Simulation summary

1. RuAl (Pm-3m), under a constant hydrostatic pressure of 8 GPa, in shear on (110) along [001], other stresses relaxed, stress and strain counted from the hydrostatic state: DFT-r2SCAN (remark: run without spin, though a magnetic state lies lower at the highest stress; past the first instability in r2SCAN) strain enthalpy at 21% shear strain 216.6 meV per atom, strain enthalpy at 24.5% shear strain 275.1 meV per atom, strain enthalpy at 28% shear strain 332.3 meV per atom, strain enthalpy at 31.5% shear strain 388.5 meV per atom